At the r2SCAN+rVV10 level, the reaction H* + H* → H2(g) (recombinative desorption) at two neighbouring top atoms (Ge-H and Ge-H) on (111) face of silicon capped with hydrogen atoms (1.15 nm² cell) shows a d(H–H) at the TS (bond formed) of 0.82 Å, a R(Ge-H) in the transition-state geometry, shorter of the two bonds broken of 2.19 Å, a TS bond length of the longer of the two Ge–H bonds that are cleaved of 2.20 Å and a lower bound on the TS imaginary frequency of 415 1/cm.